Relaxed structures from a DFT study of these cases:
- an O vacancy with added F near the interface of amorphous ZrO2 on amorphous Al2O3
- an O vacancy near the interface of amorphous ZrO2 on amorphous Al2O3

They can include metastable forms and reference structures, such as a clean host or a free molecule. Learned potentials proposed many of the starting structures, and made any amorphous part.

A periodic cell (Al52FO157Zr40, charge +1), relaxed in r2SCAN:
250
Lattice="11 0 0 0 11 0 0 0 23.5601" pbc="T T T"
Al 3.331 7.09 0
O 0.771 4.459 0.103
Zr 0.099 6.507 0.099
Zr 1.176 9.423 0.329
Zr 4.666 2.238 0.395
O 2.383 0.116 0.524
O 9.679 3.055 0.48
O 3.768 5.371 0.506
O 7.181 7.235 0.508
Zr 8.179 1.798 0.778
Zr 4.566 9.943 0.958
O 10.159 8.2 1.084
Zr 8.146 8.869 1.106
O 1.722 7.521 1.183
O 4.46 7.72 1.336
O 8.657 10.943 1.444
O 7.543 4.939 1.511
O 0.913 1.871 1.626
O 6.374 9.774 1.746
Zr 5.433 5.738 1.809
O 4.422 1.07 1.973
O 5.088 3.661 1.953
Zr 0.081 3.732 2.15
O 10.358 5.774 2.081
O 0.865 9.761 2.351
O 7.078 1.683 2.589
O 3.446 9.849 2.63
Zr 2.147 0.528 2.702
Zr 10.88 7.864 3.029
O 1.651 4.152 3.184
Zr 3.192 7.883 3.175
O 8.564 8.985 3.195
Zr 8.379 5.293 3.298
O 6.784 6.667 3.333
O 4.11 6.083 3.363
Zr 7.496 10.826 3.357
O 9.544 3.501 3.537
Zr 5.23 2.405 3.567
O 1.555 6.884 3.7
O 3.334 1.558 4.081
O 7.041 3.985 4.237
O 9.484 6.865 4.306
O 1.027 0.729 4.453
O 9.02 0.541 4.586
O 4.425 3.917 4.633
Zr 2.639 5.084 4.632
O 6.298 9.687 4.561
Zr 7.505 7.944 4.863
O 0.192 8.823 4.853
O 6.483 1.543 5.133
Zr 8.407 2.529 5.119
O 3.64 8.413 5.067
Zr 10.648 10.614 5.491
O 1.953 3.441 5.844
Zr 2.452 1.443 5.907
Zr 5.794 4.787 5.926
O 7.431 6.104 5.862
O 8.984 8.916 6.034
O 1.335 5.997 6.088
Zr 10.507 7.22 6.236
Zr 4.821 9.487 6.226
O 4.241 0.464 6.267
O 10.103 2.42 6.347
O 9.916 5.232 6.36
O 3.964 5.875 6.413
O 7.508 3.493 6.737
O 6.545 8.466 6.71
O 1.412 10.902 6.789
O 4.781 3.236 7.082
Zr 0.512 4.165 7.11
Zr 5.894 1.517 7.314
O 7.949 0.908 7.478
O 0.919 8.146 7.466
O 10.044 10.596 7.546
Zr 2.698 6.93 7.624
Zr 7.901 9.809 7.616
Zr 8.267 5.238 7.734
O 3.67 8.827 7.944
O 6.232 5.341 7.988
O 9.288 7.109 8.021
O 5.873 10.518 7.993
O 1.043 2.402 8.151
Zr 9.79 1.707 8.277
O 1.391 5.488 8.499
Zr 0.813 9.91 8.5
O 9.813 3.963 8.594
O 3.742 1.078 8.858
Zr 4.872 4.17 8.903
O 6.066 2.414 9.177
O 3.954 6.088 9.348
O 8.354 9.407 9.515
Zr 4.285 10.166 9.537
O 0.014 0.649 9.653
O 3.061 3.689 9.745
Zr 2.123 1.818 9.84
O 8.137 5.531 9.948
O 2.178 10.447 9.928
Zr 9.456 7.529 10.036
O 9.001 2.146 10.129
O 5.746 8.594 10.129
O 10.998 8.778 10.071
O 2.209 7.497 10.214
Zr 2.021 5.413 10.43
O 5.739 0.094 10.75
Zr 9.604 4.035 10.731
O 0.761 3.786 10.766
O 5.639 4.195 10.866
Zr 4.416 7.307 10.999
O 10.535 6.093 11.144
Zr 5.598 2.069 11.174
Zr 7.178 9.714 11.213
Al 6.948 5.237 11.299
O 3.669 9.138 11.45
Zr 10.149 0.853 11.535
O 3.688 1.786 11.546
Zr 1.551 9.006 11.582
O 8.414 7.979 11.668
O 1.259 1.5 11.876
O 8.183 0.382 12.007
O 3.167 5.992 12.118
O 6.204 6.615 12.081
O 10.128 2.765 12.332
O 8.142 4.433 12.289
O 10.91 10.102 12.329
Al 0.851 3.233 12.491
Al 10.71 6.331 12.944
Al 2.728 1.288 12.997
O 6.455 2.141 13.01
O 1.081 7.508 12.976
Al 7.477 7.408 13.133
O 6.83 9.147 13.172
O 0.619 4.845 13.301
O 2.106 10.467 13.387
Al 8.107 1.383 13.586
O 2.185 2.959 13.7
O 9.008 6.371 13.722
Al 2.703 6.656 13.743
O 4.22 0.618 13.877
O 9.847 0.781 13.888
O 3.636 8.18 14.03
Al 0.311 10.64 14.052
Al 8.204 4.546 14.16
Al 3.608 9.952 14.349
Al 5.605 1.508 14.439
O 8.659 2.859 14.531
F 6.454 4.519 14.451
O 4.297 5.828 14.555
O 7.032 0.473 14.775
Al 1.594 4.275 14.906
O 6.749 7.258 14.857
Al 6.85 9.702 14.856
O 0.889 1.124 15.146
Al 4.916 7.439 15.111
Al 10.258 2.128 15.151
O 1.83 6.093 15.205
O 10.856 9.598 15.401
Al 4.772 4.461 15.545
O 5.207 9.454 15.476
O 0 3.746 15.613
O 5.107 2.671 15.652
O 8.255 9.114 15.752
O 3.01 10.448 15.942
O 8.436 5.165 15.974
Al 8.231 7.225 16.006
O 2.953 4.097 16.218
Al 1.99 0.746 16.398
O 10.003 7.019 16.383
O 9.628 1.161 16.505
Al 9.313 10.35 16.534
Al 10.289 5.148 16.646
Al 0.093 8.379 16.676
O 4.29 7.25 16.791
Al 2.388 6.221 16.996
O 5.694 4.863 17.1
Al 4.369 10.163 17.145
Al 5.429 2.305 17.396
Al 7.482 4.633 17.413
O 1.65 7.886 17.369
O 7.179 2.801 17.495
O 0.824 5.443 17.514
O 5.209 0.633 17.58
O 7.347 7.109 17.587
Al 8.44 1.591 17.707
O 2.473 1.704 17.701
O 10.37 9.659 17.797
O 7.963 10.898 17.75
Al 2.584 3.537 17.938
Al 5.615 7.533 17.935
O 9.696 4.349 18.144
O 5.494 9.239 18.205
O 2.881 10.12 18.337
O 3.196 5.353 18.466
O 4.373 3.163 18.629
Al 4.927 4.984 18.758
Al 2.118 8.647 18.88
Al 6.844 10.175 18.88
O 1.229 3.526 19.123
Al 0.185 4.99 19.186
O 7.607 5.056 19.153
O 9.084 2.006 19.26
Al 2.714 0.489 19.449
O 5.462 6.598 19.388
Al 7.96 6.917 19.415
Al 10.7 10.361 19.396
O 0.87 0.645 19.608
O 9.685 6.877 19.639
Al 8.832 3.802 19.704
O 7.621 8.793 19.691
O 0.685 8.985 19.862
O 3.08 7.891 20.108
O 6.704 0.385 20.246
O 1.066 6.22 20.161
O 2.751 1.945 20.444
Al 0.993 2.294 20.351
O 5.361 4.425 20.487
Al 3.974 3.173 20.562
Al 10.967 7.537 20.582
O 9.465 10.766 20.55
Al 8.258 1.255 20.689
O 10.282 4.146 20.703
O 3.789 10.585 20.7
Al 2.693 6.234 20.862
O 7.842 3.029 21.013
Al 5.755 6.073 21.211
O 7.334 6.9 21.225
O 2.975 4.469 21.304
Al 4.002 8.818 21.342
Al 5.297 0.255 21.418
Al 7.282 8.652 21.423
O 5.081 2.193 21.558
O 5.688 9.328 21.717
Al 6.391 3.446 21.824
O 4.347 6.931 21.897
O 0.472 2.35 22.062
O 0.066 8.05 22.291
Al 9.545 10.605 22.303
O 8.475 0.986 22.463
Al 10.381 3.805 22.513
O 6.376 5.048 22.625
O 1.988 6.314 22.576
O 8.429 9.273 22.62
O 9.464 5.461 22.89
O 3.147 8.897 22.991
Al 2.515 4.515 23.064
O 0.087 10.921 23.051
O 5.154 0.348 23.193
Al 1.308 1.487 23.447
O 2.788 2.739 23.398
Al 7.799 5.711 23.439
O 6.611 2.676 23.468

A periodic cell (Al52FO157Zr40, charge +1), relaxed in r2SCAN:
250
Lattice="11 0 0 0 11 0 0 0 23.5601" pbc="T T T"
Al 3.312 7.112 0.037
O 0.741 4.479 0.104
Zr 0.062 6.527 0.114
Zr 4.647 2.249 0.409
Zr 1.16 9.446 0.362
O 9.651 3.071 0.489
O 3.747 5.388 0.521
O 7.15 7.238 0.507
O 2.367 0.133 0.552
Zr 8.159 1.804 0.797
Zr 4.531 9.964 0.981
O 10.143 8.228 1.083
Zr 8.114 8.869 1.115
O 1.705 7.541 1.202
O 4.434 7.747 1.358
O 7.509 4.941 1.524
O 8.623 10.944 1.461
O 0.884 1.883 1.641
Zr 5.402 5.746 1.827
O 6.345 9.774 1.757
O 4.402 1.081 1.992
O 5.059 3.668 1.962
Zr 0.057 3.748 2.143
O 10.311 5.793 2.081
O 0.845 9.772 2.378
O 7.061 1.689 2.622
Zr 2.129 0.562 2.745
O 3.423 9.874 2.665
Zr 10.831 7.887 3.043
O 1.667 4.223 3.074
Zr 3.134 7.907 3.179
O 8.537 8.972 3.196
Zr 8.353 5.29 3.315
O 6.748 6.659 3.343
O 4.07 6.117 3.359
Zr 7.449 10.816 3.357
Zr 5.184 2.412 3.59
O 9.526 3.507 3.55
O 1.497 6.899 3.711
O 3.294 1.601 4.112
O 7.01 3.972 4.242
O 9.461 6.863 4.315
O 0.989 0.744 4.481
O 8.966 0.526 4.585
O 4.402 3.952 4.63
Zr 2.605 5.099 4.592
O 6.258 9.674 4.57
Zr 7.48 7.926 4.868
O 0.154 8.838 4.872
Zr 8.368 2.51 5.098
O 3.563 8.394 5.089
O 6.423 1.551 5.161
Zr 10.601 10.63 5.508
O 1.848 3.469 5.676
O 7.453 6.066 5.84
Zr 5.778 4.786 5.931
Zr 2.369 1.469 5.982
O 8.94 8.906 6.028
O 1.353 6.009 6.103
Zr 10.518 7.217 6.235
Zr 4.777 9.467 6.21
O 4.166 0.436 6.259
O 10.09 2.312 6.348
O 9.955 5.216 6.355
O 3.982 5.883 6.417
O 7.56 3.472 6.742
O 6.499 8.402 6.695
O 1.362 10.868 6.793
O 4.757 3.244 7.088
Zr 0.569 4.153 7.102
Zr 5.787 1.467 7.326
O 7.858 0.845 7.484
O 0.908 8.133 7.497
Zr 2.709 6.923 7.615
Zr 7.85 9.736 7.615
O 9.982 10.563 7.562
Zr 8.298 5.212 7.701
O 1.409 2.385 7.943
O 6.261 5.336 7.976
O 9.297 7.103 8.003
O 3.662 8.797 7.952
O 5.832 10.449 7.966
Zr 9.611 1.658 8.231
O 9.873 3.882 8.546
O 1.455 5.444 8.502
Zr 0.786 9.914 8.51
O 3.834 1.032 8.82
Zr 4.901 4.185 8.914
O 6.079 2.414 9.143
O 3.974 6.092 9.371
O 8.354 9.363 9.51
Zr 4.295 10.123 9.541
O 0.027 0.755 9.553
Zr 2.188 1.804 9.77
O 3.128 3.683 9.819
O 8.194 5.511 9.905
O 2.185 10.439 9.912
Zr 9.483 7.51 10.026
O 8.927 2.134 10.113
O 5.756 8.561 10.133
O 10.999 8.803 10.106
O 2.202 7.468 10.274
Zr 2.038 5.399 10.457
O 5.79 0.062 10.703
O 0.778 3.734 10.67
Zr 9.642 3.985 10.671
O 5.714 4.183 10.852
Zr 4.443 7.278 11.024
Zr 5.635 2.036 11.125
O 10.615 6.081 11.09
Zr 7.198 9.681 11.215
Al 7.022 5.228 11.281
Zr 10.177 0.809 11.488
O 3.728 1.695 11.459
O 3.684 9.113 11.472
Zr 1.572 8.984 11.623
O 8.452 7.947 11.67
O 1.29 1.447 11.776
O 8.201 0.354 11.966
O 6.259 6.592 12.084
O 8.259 4.43 12.226
O 3.227 5.968 12.166
O 10.167 2.704 12.274
O 10.94 10.107 12.348
Al 0.886 3.171 12.388
Al 2.759 1.246 12.906
Al 10.765 6.291 12.891
O 6.467 2.152 12.963
O 1.121 7.46 13.037
O 0.652 4.785 13.212
Al 7.512 7.396 13.151
O 6.865 9.133 13.182
O 2.117 10.479 13.396
Al 8.102 1.375 13.534
O 2.225 2.915 13.555
O 9.086 6.335 13.677
O 4.243 0.651 13.833
Al 2.758 6.598 13.795
O 9.81 0.764 13.872
Al 8.414 4.575 14.095
O 3.548 8.195 14.15
Al 0.322 10.697 14.09
F 6.634 4.645 14.21
Al 5.609 1.552 14.413
Al 3.575 10.019 14.429
O 8.633 2.856 14.471
O 4.408 5.88 14.627
O 7.024 0.501 14.738
Al 1.534 4.073 14.854
O 6.773 7.282 14.888
Al 6.84 9.744 14.853
O 0.852 1.204 15.093
Al 10.212 2.129 15.111
O 1.976 5.812 15.241
Al 4.914 7.553 15.184
Al 5.326 4.636 15.374
O 10.811 9.64 15.403
O 10.838 3.825 15.492
O 5.182 9.493 15.453
O 5.212 2.857 15.552
O 8.217 9.17 15.799
O 8.425 5.214 15.947
O 3.037 10.763 15.952
Al 8.206 7.296 16.073
Al 2.192 1.316 16.232
O 2.407 3.179 16.172
O 9.986 7.073 16.364
O 9.618 1.206 16.501
Al 9.319 10.401 16.537
Al 10.238 5.181 16.598
Al 0.061 8.445 16.681
O 4.345 7.353 16.851
Al 2.253 6.232 16.989
O 5.853 4.895 17.076
Al 4.352 10.288 17.161
Al 5.495 2.411 17.324
O 1.636 7.906 17.321
O 5.267 0.746 17.352
O 7.237 2.838 17.524
Al 7.655 4.642 17.495
O 0.712 5.487 17.527
Al 8.486 1.63 17.748
O 7.37 7.161 17.668
O 10.336 9.67 17.815
O 8.013 10.945 17.806
O 2.481 1.527 17.937
Al 2.533 3.368 17.965
Al 5.63 7.627 18.003
O 9.564 4.348 18.082
O 3.198 5.169 18.068
O 5.561 9.354 18.206
O 2.992 10.053 18.385
O 4.402 3.153 18.588
Al 4.907 4.977 18.649
Al 2.148 8.638 18.859
Al 6.932 10.184 18.927
O 1.157 3.528 19.122
Al 0.14 5.035 19.207
O 7.61 5.097 19.242
O 9.116 2.033 19.314
Al 2.684 0.482 19.441
O 5.336 6.583 19.367
Al 10.694 10.354 19.413
Al 8.017 6.926 19.457
O 9.752 6.809 19.636
O 0.854 0.609 19.73
O 7.678 8.795 19.736
Al 8.807 3.814 19.762
O 0.693 8.964 19.822
O 1.137 6.221 20.14
O 3.069 7.897 20.137
O 6.707 0.402 20.268
Al 0.988 2.284 20.37
O 5.349 4.419 20.443
O 2.742 1.974 20.467
Al 3.975 3.186 20.562
Al 0.017 7.529 20.578
O 9.447 10.755 20.567
Al 8.265 1.258 20.719
O 10.257 4.212 20.713
O 3.767 10.613 20.744
Al 2.705 6.288 20.969
O 7.84 3.027 21.058
Al 5.721 6.063 21.175
O 7.296 6.908 21.212
O 2.986 4.506 21.312
Al 5.285 0.273 21.433
Al 3.98 8.858 21.357
Al 7.264 8.651 21.454
O 5.068 2.206 21.577
O 5.676 9.339 21.716
Al 6.373 3.449 21.833
O 4.331 6.937 21.92
O 0.441 2.377 22.075
O 0.05 8.049 22.28
Al 9.536 10.599 22.318
O 8.47 0.982 22.49
Al 10.355 3.827 22.523
O 6.349 5.053 22.609
O 1.961 6.331 22.618
O 8.415 9.272 22.64
O 9.43 5.478 22.904
O 3.129 8.912 23.01
Al 2.496 4.524 23.082
O 0.073 10.933 23.068
O 5.146 0.356 23.214
O 2.765 2.753 23.411
Al 1.284 1.501 23.46
O 6.595 2.686 23.488
Al 7.761 5.705 23.453

A periodic cell (Al52FO157Zr40, charge +1), relaxed in r2SCAN:
250
Lattice="11 0 0 0 11 0 0 0 23.5601" pbc="T T T"
O 0.684 4.499 0.133
Zr 10.995 6.55 0.144
Al 3.26 7.122 0.079
Zr 4.611 2.243 0.415
Zr 1.104 9.457 0.379
O 9.595 3.079 0.521
O 7.05 7.237 0.5
O 2.304 0.141 0.571
O 3.703 5.4 0.552
Zr 8.117 1.769 0.814
O 10.082 8.285 1.04
Zr 4.479 9.968 1.041
Zr 8.015 8.896 1.075
O 1.632 7.536 1.283
O 4.359 7.761 1.413
O 8.585 10.917 1.431
O 7.426 4.977 1.576
O 0.846 1.929 1.662
O 6.301 9.801 1.78
Zr 5.348 5.784 1.857
O 4.335 1.063 1.987
O 4.998 3.659 1.997
Zr 0.003 3.791 2.146
O 10.201 5.854 2.106
O 0.765 9.806 2.391
O 6.967 1.602 2.598
O 3.335 9.857 2.716
Zr 2.098 0.59 2.756
Zr 10.65 8.049 3.036
O 1.625 4.308 3.061
O 8.513 8.929 3.123
Zr 2.978 7.923 3.262
Zr 8.302 5.341 3.366
O 3.95 6.138 3.373
O 6.662 6.704 3.367
Zr 7.451 10.776 3.465
Zr 5.206 2.375 3.577
O 9.508 3.602 3.573
O 1.25 7.054 3.942
O 3.341 1.559 4.128
O 9.108 0.747 4.189
O 6.959 3.916 4.205
O 9.409 6.953 4.389
O 1.004 0.758 4.46
O 6.069 9.565 4.466
Zr 2.68 4.977 4.583
O 4.423 3.898 4.694
Zr 7.479 7.943 4.866
O 10.919 8.972 4.948
Zr 8.381 2.508 5.019
O 6.526 1.434 5.169
O 3.458 8.386 5.173
Zr 10.439 10.839 5.507
O 1.836 3.387 5.645
O 8.481 9.703 5.638
O 7.541 5.98 5.695
Zr 2.382 1.407 5.966
Zr 5.85 4.746 5.966
Zr 10.96 7.15 6.019
O 1.643 5.904 6.157
Zr 4.808 9.461 6.154
O 10.071 1.961 6.296
O 10.229 5.189 6.297
O 4.188 0.433 6.358
O 4.204 5.911 6.451
O 7.734 3.474 6.705
O 6.536 8.317 6.668
O 1.353 10.85 6.753
O 4.9 3.255 7.187
Zr 0.778 4.132 7.201
Zr 5.836 1.44 7.448
O 1.137 8.082 7.43
Zr 8.509 5.285 7.503
O 9.379 7.376 7.628
Zr 7.87 9.679 7.579
O 9.989 10.454 7.578
O 7.858 0.809 7.699
Zr 2.926 6.911 7.66
O 1.6 2.31 7.927
O 5.885 10.373 7.945
O 6.46 5.319 7.969
O 3.796 8.759 7.979
Zr 9.633 1.592 8.264
O 10.036 3.742 8.417
Zr 0.821 9.871 8.426
O 1.583 5.458 8.543
O 4.117 1.078 9.011
Zr 5.128 4.239 9.004
O 6.271 2.472 9.231
O 4.128 6.078 9.412
O 8.658 5.63 9.545
O 8.457 9.3 9.519
Zr 4.382 10.076 9.54
O 0.062 0.706 9.559
Zr 2.244 1.792 9.806
O 3.252 3.646 9.767
O 2.26 10.47 9.804
Zr 9.532 7.496 9.879
O 0.14 8.71 10.023
O 9.11 2.193 10.199
O 5.861 8.507 10.167
O 2.358 7.431 10.308
Zr 9.696 4.128 10.505
Zr 2.174 5.347 10.486
O 0.889 3.652 10.607
O 5.872 10.957 10.755
O 10.781 6.05 11.016
Zr 5.525 1.898 11.058
O 5.528 4.055 11.072
Zr 4.515 7.298 11.07
Zr 7.334 9.607 11.208
O 3.74 9.158 11.449
Zr 10.212 0.886 11.505
O 3.619 1.588 11.503
Zr 1.627 9 11.546
O 8.563 7.825 11.632
O 8.24 0.356 11.925
O 1.205 1.487 11.868
O 8.183 4.378 12
Al 6.524 4.816 12.213
O 3.359 5.93 12.177
O 6.246 6.535 12.22
O 10.941 10.112 12.248
Al 0.991 3.256 12.375
O 10.227 3.128 12.47
Al 10.941 6.329 12.784
O 6.391 2.079 12.915
Al 2.708 1.216 12.987
O 1.22 7.535 12.993
O 0.994 4.92 13.11
Al 7.62 7.31 13.121
O 7.032 9.07 13.174
O 2.099 10.448 13.387
Al 8.035 1.3 13.49
O 2.26 2.903 13.597
Al 9.13 4.21 13.564
O 9.335 6.068 13.567
O 9.843 0.807 13.761
Al 2.79 6.56 13.777
O 4.199 0.632 13.891
F 6.535 4.535 13.983
Al 0.311 10.661 14.033
O 3.588 8.159 14.117
Al 5.589 1.515 14.431
O 8.558 2.781 14.421
Al 3.567 9.973 14.437
O 4.446 5.854 14.644
O 7.01 0.441 14.703
Al 1.559 4.099 14.844
Al 6.858 9.674 14.838
O 6.828 7.241 14.868
O 0.83 1.174 15.077
Al 10.193 2.085 15.065
O 10.724 3.901 15.242
Al 4.939 7.531 15.182
O 2.003 5.824 15.255
Al 5.404 4.631 15.37
O 5.191 9.46 15.42
O 10.763 9.645 15.358
O 5.227 2.865 15.535
O 8.188 9.15 15.857
O 2.977 10.69 15.96
O 8.351 5.324 16.101
Al 2.151 1.27 16.246
O 2.292 3.155 16.194
Al 8.165 7.241 16.152
O 9.974 7.108 16.344
O 9.572 1.208 16.464
Al 10.137 5.213 16.566
Al 9.268 10.397 16.554
Al 0.043 8.471 16.656
O 4.343 7.373 16.846
Al 2.193 6.221 16.999
O 5.821 4.875 17.097
O 5.208 0.756 17.243
Al 4.306 10.28 17.174
Al 5.461 2.417 17.316
O 1.597 7.897 17.335
O 7.203 2.82 17.549
Al 7.617 4.618 17.534
O 0.65 5.444 17.474
O 7.302 7.226 17.732
Al 8.478 1.643 17.756
O 10.344 9.71 17.797
O 7.991 10.961 17.826
O 2.449 1.501 17.945
Al 2.492 3.347 17.976
Al 5.576 7.656 18.042
O 9.562 4.286 18.09
O 3.143 5.16 18.066
O 5.516 9.39 18.239
O 2.952 10.048 18.41
O 4.356 3.143 18.582
Al 4.848 4.977 18.648
Al 2.101 8.633 18.876
Al 6.916 10.186 18.946
O 1.123 3.519 19.132
Al 0.098 5.016 19.182
O 9.099 2.022 19.33
O 7.598 5.096 19.257
O 5.256 6.58 19.38
Al 10.659 10.359 19.422
Al 2.639 0.477 19.469
Al 7.979 6.929 19.468
O 9.716 6.797 19.622
O 0.815 0.613 19.757
Al 8.787 3.806 19.777
O 7.666 8.812 19.756
O 0.639 8.958 19.826
O 1.102 6.21 20.123
O 3.011 7.905 20.17
O 6.66 0.409 20.275
Al 0.943 2.293 20.396
O 5.304 4.413 20.442
O 2.7 1.983 20.479
Al 3.93 3.194 20.587
Al 10.974 7.513 20.573
O 9.409 10.757 20.573
Al 8.226 1.255 20.725
O 10.227 4.211 20.734
O 3.709 10.617 20.774
Al 2.652 6.294 20.997
O 7.8 3.021 21.058
Al 5.663 6.059 21.185
O 7.233 6.909 21.198
O 2.944 4.515 21.343
Al 5.239 0.264 21.449
Al 3.924 8.859 21.39
Al 7.208 8.646 21.451
O 5.024 2.207 21.6
O 5.626 9.34 21.711
Al 6.34 3.441 21.845
O 4.281 6.941 21.947
O 0.4 2.39 22.104
O 0.003 8.033 22.275
Al 9.493 10.595 22.323
O 8.43 0.982 22.494
Al 10.301 3.835 22.547
O 6.307 5.045 22.61
O 8.363 9.27 22.619
O 1.909 6.345 22.652
O 9.367 5.482 22.934
O 3.071 8.912 23.047
Al 2.45 4.537 23.113
O 0.03 10.935 23.072
O 5.088 0.339 23.229
O 2.726 2.766 23.433
Al 1.241 1.519 23.486
O 6.56 2.682 23.504
Al 7.697 5.697 23.492
